Relaxed structures from a DFT study of interstitial H in amorphous In-W oxide (In:W = 5:1)

They can include metastable forms and reference structures, such as a clean host or a free molecule. Learned potentials proposed many of the starting structures, and made any amorphous part.

A periodic cell (HIn50O105W10, charge +1), relaxed in HSE06:
166
Lattice="13.1703 0 0 0 13.1703 0 0 0 13.1703" pbc="T T T"
O 7.365 0.387 0.098
In 7.531 4.525 0.142
O 4.343 2.175 0.191
In 0.868 3.968 0.281
In 2.569 6.792 0.379
O 2.655 13.028 0.418
O 7.382 10.246 0.514
In 6.039 8.58 0.645
In 3.222 10.863 0.711
O 11.106 5.976 0.849
O 4.519 7.157 0.83
O 0.677 5.979 0.918
In 10.457 3.383 1.011
O 5.654 4.403 1.008
O 10.215 8.835 0.967
In 9.202 6.873 1.218
In 6.284 11.855 1.309
O 2.087 2.991 1.685
O 12.395 3.654 1.735
O 7.139 7.144 1.689
O 0.388 0.595 1.78
O 8.893 4.658 1.802
O 2.177 8.228 1.812
O 4.955 10.117 1.849
O 1.498 10.648 1.837
In 5.423 2.385 1.935
O 10.457 1.665 2.166
O 7.393 2.254 2.3
O 11.65 10.86 2.259
O 4.869 0.152 2.377
In 2.639 0.909 2.436
In 5.395 6.031 2.43
O 12.702 8.392 2.411
O 3.297 5.203 2.478
In 12.432 5.855 2.492
W 11.054 9.25 2.748
In 0.197 11.952 2.903
In 8.809 0.866 3.028
O 10.007 7.532 3.032
In 12.368 1.93 3.08
O 9.261 10.213 3.113
O 7.382 12.407 3.059
W 1.366 8.974 3.195
W 2.396 3.926 3.324
O 3.912 2.492 3.383
In 7.996 3.831 3.585
O 0.886 4.818 3.659
O 6.045 4.452 3.805
O 1.275 2.247 3.943
O 2.996 9.553 3.949
In 5.007 9.284 4.048
O 2.145 12.822 4.032
O 5.167 7.23 4.11
O 12.504 0.11 4.265
O 6.879 10.054 4.34
O 0.638 10.391 4.261
In 5.582 12.939 4.342
O 11.858 5.827 4.444
O 1.132 7.685 4.417
W 8.388 11.067 4.414
O 9.568 12.614 4.414
O 11.294 9.243 4.5
O 8.575 2.073 4.751
O 11.582 2.821 4.806
In 9.984 6.539 4.793
O 3.055 4.179 5.071
O 9.043 4.787 5.051
In 4.985 3.328 5.193
In 2.549 11.154 5.285
O 4.626 11.367 5.297
In 1.032 0.903 5.526
O 5.773 1.485 5.484
In 12.882 4.286 5.493
O 7.139 12.248 5.797
In 11.118 12.97 5.822
O 9.142 10.467 5.864
In 9.891 3.14 6.101
In 5.22 6.713 6.115
O 9.775 7.725 6.362
O 5.101 8.867 6.365
In 7.633 1.104 6.47
In 1.111 7.736 6.506
In 10.863 9.45 6.603
O 1.151 3.127 6.72
O 2.054 9.622 6.787
O 11.778 11.277 6.814
O 1.778 12.423 6.822
O 12.628 0.759 6.882
O 4.971 4.636 6.851
O 0.479 5.796 6.909
O 3.124 6.865 6.885
In 6.001 10.73 6.918
O 7.083 6.382 7.018
O 9.734 0.891 7.076
In 2.541 4.802 7.111
O 8.108 3.041 7.311
O 11.507 3.89 7.266
O 12.671 8.757 7.64
In 0.428 10.79 7.594
In 8.491 7.576 7.93
In 6.862 4.516 7.971
In 3.713 8.784 7.983
O 7.524 9.675 8.006
O 3.955 1.047 8.135
In 12.885 2.297 8.113
O 6.6 0.31 8.312
In 12.134 5.471 8.418
O 9.979 9.29 8.638
O 4.652 10.576 8.66
O 10.313 6.494 8.841
In 2.407 12.902 8.829
O 8.857 11.889 8.905
O 5.845 2.843 8.972
In 9.905 0.566 9.093
O 5.244 7.46 9.143
W 5.373 1.164 9.227
O 2.499 4.769 9.216
O 1.251 1.363 9.297
O 1.364 11.162 9.402
O 2.437 8.21 9.5
W 8.439 10.308 9.515
In 11.553 8.246 9.581
O 11.335 1.995 9.687
O 13.017 3.801 9.66
O 7.421 5.623 9.733
O 13.035 6.719 9.772
O 11.297 12.366 9.944
H 4.349 3.316 9.964
O 7.993 8.009 10.023
In 1.869 3.059 10.243
In 1.861 6.391 10.312
O 4.031 12.933 10.301
W 6.249 7.029 10.492
O 7.002 10.712 10.502
O 8.728 1.096 10.723
O 3.924 2.781 10.656
In 9.342 6.268 10.709
O 10.184 4.248 10.84
In 1.555 9.55 10.798
In 4.897 10.867 10.762
O 12.507 9.798 10.873
O 6.075 0.928 11.018
W 11.643 3.309 11.022
O 9.718 10.264 10.976
O 5.33 5.734 11.333
W 11.728 11.408 11.337
O 10.893 7.499 11.445
O 5.945 8.368 11.688
O 6.612 3.176 11.934
O 12.62 4.639 11.944
O 3.174 10.184 11.875
O 0.04 12.213 11.909
W 7.659 1.623 12.033
O 1.258 7.649 11.985
O 1.091 2.388 12.073
O 2.584 5.02 12.246
In 4.273 0.48 12.291
In 4.506 4.05 12.374
O 11.469 2.279 12.452
O 8.308 6.217 12.489
In 12.443 6.717 12.52
O 10.728 11.68 12.784
O 5.032 11.787 12.779
O 8.826 2.744 12.927
In 0.782 0.61 12.971
In 9.243 10.193 13

A periodic cell (HIn50O105W10, charge +1), relaxed in r2SCAN:
166
Lattice="13.1703 0 0 0 13.1703 0 0 0 13.1703" pbc="T T T"
O 7.608 0.265 0.117
In 7.511 4.483 0.145
O 4.736 2.024 0.283
In 0.91 3.977 0.28
In 2.577 6.802 0.378
O 2.567 13.133 0.37
O 7.357 10.317 0.5
In 6.031 8.653 0.631
In 3.209 10.898 0.694
O 11.079 5.923 0.807
O 4.521 7.218 0.787
O 5.555 4.446 0.913
O 0.685 5.996 0.921
O 10.182 8.855 0.933
In 10.483 3.47 0.957
In 9.177 6.887 1.166
In 6.244 11.945 1.298
O 2.205 2.974 1.618
O 12.429 3.679 1.731
O 7.125 7.197 1.678
O 0.334 0.617 1.774
O 8.865 4.697 1.795
O 2.183 8.272 1.778
O 1.495 10.688 1.835
O 4.95 10.152 1.873
O 10.422 1.751 2.145
O 7.425 2.287 2.197
In 5.428 2.592 2.178
O 11.633 10.865 2.242
O 4.818 0.17 2.421
In 2.624 0.902 2.418
O 3.26 5.233 2.429
In 5.374 6.057 2.36
O 12.686 8.37 2.369
In 12.416 5.901 2.492
W 11.03 9.244 2.722
In 0.174 11.969 2.897
In 8.791 0.875 2.986
O 10.027 7.492 2.987
In 12.329 1.954 3.063
O 9.236 10.183 3.114
O 7.354 12.416 3.075
W 1.349 8.971 3.184
W 2.376 3.949 3.322
O 3.834 2.473 3.49
In 8.035 3.819 3.576
O 0.859 4.841 3.645
O 5.985 4.303 3.676
O 1.237 2.295 3.895
In 5.007 9.281 4.019
O 2.979 9.526 3.958
O 2.113 12.836 4.035
O 5.17 7.199 4.08
O 12.494 0.135 4.256
O 0.609 10.386 4.251
O 1.104 7.654 4.393
O 6.88 10.04 4.404
W 8.385 11.08 4.415
O 9.581 12.621 4.355
In 5.555 12.937 4.357
O 11.848 5.842 4.466
O 11.287 9.216 4.484
O 8.53 2.059 4.747
O 11.55 2.826 4.807
In 9.956 6.541 4.784
O 3.045 4.275 5.05
O 9.003 4.789 5.083
In 4.943 3.325 5.255
In 2.53 11.148 5.276
O 4.61 11.346 5.291
In 1.035 0.937 5.523
O 5.736 1.486 5.508
In 12.872 4.278 5.498
O 7.128 12.266 5.824
In 11.106 12.971 5.796
O 9.172 10.535 5.88
In 9.872 3.118 6.124
In 5.204 6.725 6.109
O 9.713 7.755 6.333
O 5.078 8.857 6.329
In 7.589 1.111 6.521
In 1.096 7.713 6.497
In 10.863 9.44 6.588
O 1.184 3.067 6.689
O 2.033 9.614 6.773
O 11.784 11.271 6.785
O 1.809 12.435 6.819
O 12.624 0.73 6.884
O 4.947 4.644 6.871
O 0.499 5.751 6.933
O 3.116 6.862 6.882
In 6 10.708 6.899
O 9.737 0.923 7.046
O 7.08 6.377 6.984
In 2.561 4.784 7.14
O 8.084 3.053 7.335
O 11.518 3.85 7.285
O 12.664 8.732 7.64
In 0.42 10.798 7.604
In 8.487 7.555 7.949
In 6.849 4.544 8.002
In 3.696 8.778 7.973
O 7.526 9.658 7.995
In 12.929 2.258 8.129
O 3.885 1.321 8.25
O 6.526 0.538 8.366
In 12.142 5.421 8.458
O 9.993 9.296 8.623
O 4.65 10.56 8.633
O 10.319 6.486 8.825
O 8.867 11.913 8.818
In 2.488 12.859 8.799
In 9.994 0.54 9.051
O 5.314 7.515 9.088
O 5.837 3.057 9.19
O 2.609 4.701 9.242
O 1.242 1.253 9.318
W 5.311 1.384 9.35
O 1.399 11.119 9.396
O 2.451 8.14 9.497
W 8.46 10.336 9.484
O 13.122 3.78 9.65
In 11.558 8.231 9.572
O 11.429 1.934 9.718
O 7.483 5.691 9.704
O 13.037 6.687 9.812
O 11.37 12.301 9.855
O 8.022 8.07 10.055
In 2.033 2.925 10.186
O 4.094 12.845 10.217
In 1.873 6.314 10.332
W 6.294 7.123 10.477
O 7.034 10.769 10.493
O 8.851 1.002 10.729
In 9.379 6.197 10.714
O 10.317 4.211 10.812
In 1.58 9.508 10.791
In 4.931 10.857 10.759
O 12.522 9.753 10.885
O 3.894 2.362 10.958
W 11.786 3.261 11.05
O 9.739 10.306 10.952
O 6.165 0.876 11.081
O 5.376 5.793 11.296
W 11.757 11.386 11.305
O 10.871 7.502 11.449
O 5.901 8.48 11.648
O 3.193 10.169 11.873
O 0.078 12.194 11.878
W 7.755 1.506 12.024
O 0.951 2.436 11.976
O 6.592 3.084 12.025
O 12.665 4.666 11.958
O 1.267 7.644 11.986
In 4.524 4.077 12.14
In 4.075 0.508 12.168
O 2.602 5.024 12.199
O 11.53 2.227 12.496
O 8.27 6.199 12.462
In 12.456 6.733 12.502
O 10.758 11.714 12.76
O 4.966 11.862 12.792
In 0.624 0.68 12.946
O 8.861 2.765 12.85
H 5.57 2.256 12.969
In 9.226 10.273 12.985

A periodic cell (HIn50O105W10, charge +1), relaxed in HSE06:
166
Lattice="13.1703 0 0 0 13.1703 0 0 0 13.1703" pbc="T T T"
O 7.58 0.26 0.074
In 7.545 4.491 0.117
O 4.754 2.02 0.31
In 0.898 3.962 0.276
In 2.572 6.811 0.35
O 2.585 13.139 0.367
O 7.348 10.309 0.504
In 6.042 8.625 0.636
In 3.225 10.905 0.687
O 11.14 6.063 0.842
O 4.502 7.21 0.81
O 5.594 4.471 0.891
O 0.719 5.956 0.922
In 10.447 3.304 0.963
O 10.17 8.885 0.957
In 9.208 6.891 1.181
In 6.222 11.907 1.314
O 2.163 2.961 1.644
O 12.377 3.651 1.712
O 7.136 7.16 1.655
O 0.348 0.602 1.784
O 8.925 4.647 1.761
O 2.148 8.229 1.799
O 4.945 10.112 1.837
O 1.52 10.687 1.832
O 10.439 1.635 2.166
O 7.426 2.271 2.231
In 5.453 2.685 2.163
O 11.611 10.891 2.261
O 4.77 0.026 2.441
In 2.67 0.858 2.429
In 5.382 6.067 2.365
O 12.69 8.441 2.391
O 3.336 5.149 2.505
In 12.43 5.83 2.47
W 11.031 9.268 2.73
In 0.174 11.96 2.897
In 8.779 0.856 3.031
O 9.987 7.545 3.011
In 12.342 1.931 3.079
O 9.227 10.223 3.123
O 7.349 12.42 3.077
W 1.351 8.981 3.183
W 2.378 3.897 3.336
O 3.87 2.432 3.448
In 8.063 3.824 3.56
O 0.887 4.822 3.638
O 6.015 4.305 3.668
O 1.244 2.271 3.924
O 2.987 9.545 3.941
In 4.997 9.268 4.028
O 2.102 12.834 4.048
O 5.199 7.201 4.092
O 0.625 10.4 4.247
O 12.485 0.12 4.264
O 11.861 5.828 4.427
O 1.114 7.692 4.404
O 6.848 10.068 4.372
W 8.366 11.076 4.425
O 9.546 12.619 4.421
In 5.551 12.919 4.366
O 11.273 9.249 4.483
O 8.55 2.079 4.751
O 11.551 2.841 4.79
In 9.991 6.555 4.773
O 9.033 4.806 5.045
O 3.044 4.173 5.075
In 4.968 3.321 5.243
In 2.533 11.149 5.276
O 4.599 11.358 5.333
In 1.017 0.911 5.52
O 5.761 1.487 5.475
In 12.867 4.282 5.492
O 7.118 12.259 5.838
In 11.104 12.975 5.814
O 9.133 10.475 5.867
In 9.871 3.139 6.114
In 5.22 6.728 6.119
O 5.078 8.852 6.34
O 9.787 7.726 6.354
In 7.595 1.116 6.513
In 1.103 7.723 6.498
In 10.864 9.458 6.59
O 1.15 3.105 6.702
O 4.989 4.657 6.831
O 2.04 9.613 6.777
O 11.785 11.282 6.8
O 1.795 12.432 6.824
O 12.615 0.763 6.874
O 0.484 5.775 6.906
O 3.116 6.85 6.885
In 5.991 10.705 6.911
O 7.09 6.398 7.01
O 9.726 0.916 7.064
In 2.535 4.786 7.126
O 8.079 3.068 7.306
O 11.507 3.873 7.268
O 12.671 8.755 7.63
In 0.426 10.792 7.598
In 8.513 7.576 7.93
In 6.863 4.553 7.996
In 3.699 8.78 7.978
O 7.532 9.669 7.998
In 12.915 2.282 8.125
O 3.861 1.337 8.25
O 6.49 0.579 8.354
In 12.141 5.439 8.432
O 9.994 9.304 8.63
O 4.653 10.556 8.636
O 10.332 6.494 8.826
In 2.45 12.891 8.8
O 8.85 11.904 8.866
In 9.982 0.542 9.061
O 5.311 7.525 9.111
O 5.806 3.075 9.168
O 2.563 4.702 9.228
O 1.233 1.295 9.311
W 5.283 1.412 9.337
O 1.395 11.134 9.387
O 2.463 8.158 9.508
W 8.448 10.324 9.499
In 11.57 8.239 9.559
O 11.403 1.959 9.702
O 13.085 3.793 9.655
O 7.49 5.674 9.718
O 13.058 6.706 9.753
O 11.341 12.313 9.89
O 8.029 8.051 10.026
In 2.019 2.944 10.208
O 4.064 12.877 10.214
In 1.869 6.331 10.307
W 6.308 7.099 10.465
O 7.009 10.73 10.485
O 8.817 1.012 10.711
In 9.391 6.229 10.704
In 4.909 10.915 10.738
O 10.292 4.224 10.802
In 1.585 9.526 10.781
O 12.526 9.779 10.878
O 3.885 2.381 10.969
W 11.75 3.286 11.031
O 9.715 10.291 10.968
O 6.14 0.897 11.057
O 5.385 5.773 11.265
W 11.745 11.392 11.318
O 10.912 7.495 11.42
O 5.971 8.398 11.684
O 3.192 10.189 11.861
O 0.044 12.218 11.891
W 7.726 1.497 12.004
O 0.979 2.422 12.006
O 6.585 3.081 12.039
O 12.642 4.661 11.959
O 1.262 7.638 11.975
In 4.534 4.092 12.129
In 4.089 0.528 12.174
O 2.617 5.029 12.187
O 11.51 2.238 12.46
O 8.337 6.188 12.474
In 12.467 6.738 12.511
O 8.838 2.74 12.839
O 10.746 11.698 12.762
O 4.966 11.878 12.779
In 0.655 0.669 12.967
H 5.571 2.272 12.985
In 9.213 10.276 12.999

A periodic cell (HIn50O105W10, charge -1), relaxed in r2SCAN:
166
Lattice="13.1703 0 0 0 13.1703 0 0 0 13.1703" pbc="T T T"
O 7.391 0.196 0.113
In 0.855 3.979 0.249
O 4.354 2.168 0.334
O 2.586 13.065 0.342
In 2.59 6.739 0.374
O 7.366 10.274 0.506
In 6.043 8.619 0.595
In 3.213 10.879 0.674
O 11.031 6.002 0.843
O 4.52 7.211 0.795
In 10.402 3.577 0.931
O 5.691 4.519 0.862
O 0.66 5.999 0.914
O 10.188 8.876 0.962
In 9.11 6.961 1.213
In 6.248 11.898 1.299
O 0.316 0.625 1.735
O 2.025 2.961 1.652
O 12.37 3.733 1.724
O 8.744 4.762 1.726
O 7.106 7.29 1.823
O 2.158 8.17 1.831
O 1.496 10.639 1.82
O 4.955 10.102 1.869
In 5.443 2.663 1.98
O 10.383 1.872 2.209
In 2.747 0.9 2.313
O 7.366 2.202 2.315
O 11.647 10.88 2.272
O 4.811 0.053 2.39
O 3.283 5.167 2.365
In 5.388 6.053 2.363
O 12.678 8.377 2.392
In 12.401 5.909 2.503
W 11.033 9.264 2.752
In 0.216 11.993 2.876
In 8.807 0.868 3.013
In 12.323 1.986 3.038
O 10.012 7.521 3.026
O 9.239 10.19 3.138
O 7.37 12.387 3.089
W 1.353 8.964 3.197
W 2.345 3.931 3.297
O 3.861 2.473 3.386
In 8.023 3.811 3.525
O 5.986 4.328 3.644
O 0.886 4.918 3.638
O 2.989 9.521 3.947
O 1.189 2.361 3.953
In 5.021 9.261 3.985
O 2.139 12.873 3.974
O 5.116 7.183 4.088
O 12.494 0.149 4.23
O 0.633 10.422 4.251
In 5.569 12.96 4.332
O 1.074 7.696 4.445
O 6.885 10.018 4.438
W 8.374 11.082 4.436
O 9.593 12.619 4.37
O 11.836 5.835 4.482
O 11.295 9.229 4.513
O 8.534 2.057 4.777
O 11.566 2.83 4.822
In 9.945 6.543 4.807
O 3.046 4.242 5.024
O 9.001 4.777 5.034
In 4.951 3.317 5.179
In 2.54 11.155 5.251
O 4.616 11.357 5.269
In 1.05 0.928 5.487
O 5.721 1.481 5.52
In 12.895 4.276 5.504
O 7.127 12.274 5.816
In 11.115 12.981 5.799
O 9.175 10.554 5.901
In 9.871 3.122 6.115
In 5.202 6.706 6.106
O 5.075 8.842 6.333
O 9.678 7.751 6.359
In 7.587 1.123 6.538
In 1.09 7.7 6.551
In 10.842 9.438 6.613
O 1.209 3.067 6.697
O 4.955 4.622 6.83
O 2.048 9.6 6.772
O 11.786 11.268 6.771
O 1.82 12.422 6.796
O 12.655 0.716 6.857
O 3.119 6.84 6.881
In 5.97 10.714 6.884
O 0.482 5.739 6.959
O 7.069 6.367 6.998
O 9.75 0.926 7.078
In 2.579 4.762 7.132
O 8.093 3.071 7.346
O 11.519 3.827 7.298
In 0.427 10.787 7.571
O 12.651 8.734 7.651
In 6.836 4.544 8.034
In 8.475 7.513 8.008
In 3.716 8.738 7.99
O 7.508 9.703 7.965
In 12.963 2.229 8.115
O 3.895 1.228 8.216
O 6.548 0.512 8.368
In 12.075 5.395 8.497
O 9.983 9.31 8.623
O 4.633 10.538 8.636
O 8.868 11.914 8.833
In 2.502 12.815 8.812
O 10.278 6.524 8.877
In 9.951 0.56 9.101
O 5.813 3.028 9.139
O 2.649 4.7 9.233
O 5.321 7.447 9.17
O 1.268 1.226 9.302
W 5.305 1.35 9.341
O 1.369 11.094 9.383
O 2.412 8.102 9.467
W 8.424 10.33 9.471
O 0.052 3.761 9.607
In 11.514 8.221 9.59
O 11.527 1.833 9.748
O 7.531 5.721 9.713
O 13.009 6.684 9.8
O 11.334 12.279 9.858
O 7.961 8.165 10.024
In 2.052 2.91 10.171
In 1.844 6.269 10.327
O 4.061 12.806 10.257
O 10.519 4.252 10.396
O 7.024 10.799 10.496
W 6.313 7.145 10.589
O 8.778 1.047 10.736
In 9.36 6.134 10.836
In 1.553 9.475 10.768
In 4.906 10.825 10.781
O 3.898 2.327 10.876
O 12.502 9.729 10.899
O 9.738 10.296 10.945
W 11.849 3.254 10.98
O 6.089 0.869 11.061
W 11.722 11.365 11.304
O 5.446 5.752 11.378
O 10.843 7.489 11.481
O 5.752 8.579 11.619
O 0.822 2.419 11.927
O 6.701 3.13 11.941
O 12.666 4.708 11.915
O 3.138 10.139 11.868
O 0.043 12.18 11.874
O 1.269 7.609 11.979
W 7.706 1.511 12.094
In 4.217 0.554 12.229
In 4.566 3.912 12.204
O 2.611 4.961 12.205
H 9.287 4.707 12.291
O 7.907 6.741 12.372
O 11.375 2.402 12.475
In 12.444 6.746 12.524
O 10.735 11.7 12.768
O 4.946 11.803 12.798
In 0.703 0.638 12.919
In 7.528 4.732 13.05
In 9.213 10.229 12.953
O 8.85 2.448 13.08

A periodic cell (HIn50O105W10, charge -1), relaxed in HSE06:
166
Lattice="13.1703 0 0 0 13.1703 0 0 0 13.1703" pbc="T T T"
O 7.252 0.051 0.054
In 7.659 4.598 0.144
In 0.886 3.996 0.215
O 4.373 2.222 0.343
O 2.556 13.12 0.336
In 2.571 6.812 0.353
O 7.324 10.262 0.511
In 6.014 8.613 0.634
In 3.178 10.933 0.625
O 4.492 7.207 0.839
In 10.401 3.277 0.911
O 5.718 4.506 0.878
O 0.707 5.967 0.913
O 11.145 6.233 0.883
O 10.158 8.948 0.98
In 9.186 6.963 1.242
In 6.189 11.868 1.307
O 0.327 0.649 1.745
O 2.003 2.992 1.696
O 12.337 3.68 1.672
O 7.122 7.22 1.718
O 2.128 8.211 1.822
O 4.913 10.111 1.845
O 1.503 10.686 1.808
O 8.863 4.789 1.919
In 5.473 2.627 2.001
O 7.456 2.288 2.192
In 2.738 0.898 2.307
O 10.434 1.734 2.268
O 11.58 10.979 2.274
O 4.809 0.078 2.398
In 5.404 6.048 2.37
O 12.686 8.56 2.39
O 3.343 5.148 2.46
In 12.402 5.776 2.456
W 11.016 9.347 2.746
In 0.192 12.012 2.852
In 8.766 0.874 3.034
In 12.354 1.976 3.074
O 9.977 7.632 3.064
O 9.206 10.264 3.13
O 7.332 12.423 3.099
W 1.326 9.012 3.17
W 2.357 3.928 3.31
O 3.857 2.469 3.377
In 8.025 3.842 3.59
O 5.989 4.299 3.647
O 0.905 4.92 3.638
O 2.975 9.555 3.936
O 1.159 2.382 4.007
In 4.985 9.266 3.998
O 2.144 12.91 3.982
O 5.179 7.199 4.092
O 12.499 0.138 4.245
O 0.649 10.477 4.24
In 5.537 12.942 4.344
O 11.82 5.788 4.41
O 1.054 7.753 4.415
O 6.838 10.06 4.385
W 8.337 11.1 4.439
O 9.536 12.636 4.42
O 11.281 9.338 4.496
O 8.497 2.083 4.761
O 11.536 2.833 4.816
In 9.963 6.537 4.764
O 3.031 4.189 5.062
O 8.992 4.81 5.111
In 4.939 3.318 5.182
In 2.527 11.184 5.235
O 4.592 11.371 5.303
In 1.029 0.921 5.49
O 5.721 1.486 5.477
In 12.885 4.264 5.473
O 7.098 12.263 5.836
In 11.109 12.986 5.791
O 9.116 10.503 5.879
In 9.86 3.129 6.116
In 5.215 6.721 6.112
O 9.771 7.727 6.342
O 5.067 8.848 6.343
In 7.555 1.119 6.532
In 1.101 7.738 6.503
In 10.834 9.47 6.596
O 1.154 3.121 6.734
O 12.631 0.753 6.848
O 4.989 4.647 6.799
O 2.044 9.624 6.769
O 11.769 11.293 6.797
O 1.805 12.449 6.796
O 0.474 5.788 6.874
O 3.113 6.855 6.872
In 5.968 10.711 6.903
O 9.714 0.903 7.044
O 7.077 6.394 7.011
In 2.539 4.79 7.107
O 8.088 3.05 7.321
O 11.507 3.877 7.263
O 12.657 8.766 7.619
In 0.423 10.803 7.556
In 8.509 7.553 7.939
In 6.863 4.542 7.984
In 3.705 8.762 7.984
O 7.493 9.639 7.979
In 12.888 2.275 8.1
O 6.413 0.537 8.312
O 3.792 1.386 8.312
In 12.14 5.454 8.405
O 9.974 9.289 8.62
O 4.633 10.55 8.626
O 10.333 6.5 8.824
O 8.824 11.848 8.822
In 2.419 12.912 8.805
In 9.91 0.539 9.052
O 5.868 3.061 9.145
O 2.541 4.714 9.2
O 5.28 7.409 9.174
O 1.158 1.285 9.328
W 5.278 1.423 9.36
O 1.35 11.137 9.363
O 2.439 8.14 9.487
In 11.561 8.242 9.544
W 8.395 10.294 9.489
O 11.364 1.959 9.648
O 13.084 3.798 9.629
O 7.535 5.652 9.703
O 13.069 6.719 9.719
O 11.291 12.322 9.884
O 8 8.048 10.01
In 2.091 2.909 10.13
In 1.868 6.314 10.33
O 3.948 12.87 10.254
O 8.588 0.907 10.54
W 6.315 7.015 10.517
O 6.954 10.719 10.466
O 10.292 4.212 10.7
In 9.396 6.226 10.725
In 1.55 9.518 10.743
In 4.845 10.979 10.73
O 3.949 2.437 10.884
O 12.499 9.796 10.875
O 6.008 0.882 11.03
W 11.764 3.295 10.956
O 9.67 10.278 10.954
O 5.47 5.638 11.322
W 11.721 11.413 11.31
O 10.916 7.502 11.404
O 5.944 8.328 11.7
O 3.153 10.135 11.834
O 12.613 4.691 11.927
O 0.005 12.257 11.884
O 1.184 2.463 12.006
O 1.24 7.653 11.972
W 7.796 1.332 12.09
In 4.187 0.625 12.235
O 7.008 2.99 12.151
O 2.643 5.082 12.186
In 4.542 3.97 12.268
O 11.717 2.204 12.367
O 8.251 6.386 12.451
In 12.46 6.77 12.525
O 10.706 11.699 12.744
H 9.524 4.141 12.793
O 4.878 11.843 12.777
In 0.643 0.741 12.917
O 9.228 1.741 12.981
In 9.17 10.27 12.97

A periodic cell (HIn50O105W10, charge -1), relaxed in r2SCAN:
166
Lattice="13.1703 0 0 0 13.1703 0 0 0 13.1703" pbc="T T T"
O 4.32 2.38 0.35
In 0.887 4.014 0.263
In 2.608 6.758 0.42
O 7.32 10.269 0.541
O 6.567 0.665 0.582
O 2.714 13.155 0.561
O 4.603 7.029 0.7
In 6.045 8.599 0.702
In 3.149 10.891 0.68
O 11.13 6.046 0.781
O 0.701 6.022 0.935
O 10.136 8.948 0.879
In 10.371 3.453 1.003
In 9.171 6.892 1.062
In 6.187 11.85 1.389
O 8.831 4.696 1.565
O 2.022 2.955 1.67
O 12.36 3.718 1.715
O 7.146 7.169 1.742
O 2.254 8.375 1.711
O 0.23 0.611 1.776
O 6.156 4.255 1.761
O 4.867 10.101 1.838
O 1.383 10.741 1.778
In 5.593 2.127 1.93
O 10.361 1.746 2.182
O 11.514 10.929 2.226
O 3.274 5.209 2.33
O 12.692 8.461 2.281
In 12.418 5.871 2.471
In 5.337 6.067 2.464
O 4.756 0.073 2.614
In 2.694 0.908 2.571
W 10.988 9.262 2.643
O 10.057 7.458 2.884
In 0.069 12.009 2.935
In 12.336 1.998 3.044
W 1.299 9.035 3.097
O 9.144 10.036 3.055
O 7.381 12.413 3.128
In 8.85 0.86 3.212
O 7.224 2.174 3.192
W 2.443 3.919 3.284
In 7.712 4.195 3.316
O 4.007 2.57 3.398
O 0.923 4.815 3.643
O 1.349 2.235 3.926
O 2.893 9.708 3.902
O 4.895 7.358 3.985
In 4.886 9.393 4.037
O 1.981 12.811 4.079
O 6.77 10.099 4.246
O 0.512 10.379 4.199
O 12.394 0.214 4.285
O 1.134 7.71 4.317
O 9.681 12.34 4.282
O 6.031 4.96 4.386
O 11.24 9.196 4.413
W 8.363 10.976 4.369
O 11.942 5.935 4.463
In 5.677 13.007 4.499
O 9.077 4.738 4.746
In 10.008 6.545 4.688
O 11.654 2.962 4.754
O 3.094 4.243 5.032
O 9.152 1.537 5.146
In 5.048 3.318 5.227
In 2.501 11.204 5.316
O 4.582 11.437 5.372
In 0.947 0.953 5.55
In 12.958 4.35 5.502
O 5.819 1.505 5.732
O 9.009 10.275 5.848
In 10.927 13.15 5.841
In 5.254 6.611 5.897
O 7.184 12.227 5.895
In 9.903 3.26 6.007
O 9.883 7.657 6.321
O 5.114 8.865 6.27
In 1.086 7.728 6.43
In 10.856 9.489 6.518
In 7.714 1.063 6.726
O 1.184 3.101 6.707
O 11.726 11.341 6.696
O 3.134 6.869 6.765
O 1.972 9.641 6.755
O 12.548 0.796 6.901
In 5.962 10.736 6.941
O 1.748 12.453 6.879
O 4.89 4.62 6.958
O 0.511 5.794 6.95
O 7.072 6.402 7.002
In 2.619 4.781 7.103
O 8.111 3.15 7.195
O 11.505 3.884 7.269
O 9.715 0.728 7.423
O 12.63 8.781 7.611
In 0.337 10.858 7.583
In 8.485 7.69 7.787
In 3.686 8.77 7.84
In 6.821 4.533 7.953
O 7.46 9.661 8.01
O 3.961 1.258 8.235
In 12.936 2.287 8.161
O 6.555 0.482 8.533
In 12.116 5.439 8.459
O 9.928 9.315 8.601
O 4.432 10.685 8.581
O 10.254 6.491 8.796
In 2.524 12.822 8.845
O 5.388 7.839 8.962
O 5.882 3.046 9.191
O 2.645 4.668 9.216
O 8.803 11.884 9.155
In 10.076 0.417 9.347
O 1.304 1.269 9.281
W 5.299 1.394 9.412
O 2.486 8.035 9.382
In 11.511 8.242 9.516
O 1.249 11.131 9.452
W 8.347 10.261 9.617
O 13.129 3.812 9.651
H 4.336 5.373 9.81
O 7.26 5.555 9.83
O 13.044 6.723 9.77
O 11.595 12.178 9.822
O 11.554 1.864 9.86
O 7.944 7.955 9.92
In 2.033 2.919 10.243
In 1.869 6.245 10.334
W 6.246 7.126 10.289
O 4.09 12.954 10.35
O 6.805 10.607 10.499
O 10.316 4.247 10.648
O 4.706 5.848 10.584
In 9.344 6.218 10.673
In 1.676 9.372 10.691
In 4.78 10.972 10.742
O 8.81 1.156 10.767
O 3.944 2.36 10.882
O 12.678 9.626 10.89
W 11.747 3.304 11.07
O 9.418 9.984 11.074
O 6.252 1.015 11.244
W 12.319 11.389 11.224
O 10.883 7.483 11.386
O 5.923 8.097 11.737
O 12.638 4.713 11.946
O 3.176 10.101 11.852
O 0.566 12.265 11.854
O 0.783 2.438 11.965
O 1.332 7.577 11.965
In 4.585 4.021 12.144
O 2.559 4.924 12.194
W 7.864 0.98 12.294
In 4.37 0.649 12.415
O 8.281 6.189 12.415
O 11.247 2.397 12.536
In 12.473 6.793 12.483
O 11.191 11.469 12.551
O 4.907 11.806 12.803
O 8.721 12.689 12.883
O 8.365 2.565 13.029
In 0.889 0.733 13.062
In 7.18 4.532 13.079
In 9.24 10.553 13.06
